DFT results

Ru_Al at the Σ3 (111)[1-10] STGB in CsCl-type IrAl, one solute atom per 0.62 nm² by DFT-r2SCAN (remark: not checked against measurements) → segregation energy from a substitutional site in bulk IrAl (negative if bound) (most stable site) -1.52 eV